## BiBrCl<sub>2</sub> [P2<sub>1</sub>/c]
r2SCAN+D4 results
calculated band gap: 3.15 eV

## Zr3B2 [P63/mmc]
r2SCAN results
volume: 15.8 Å³ per atom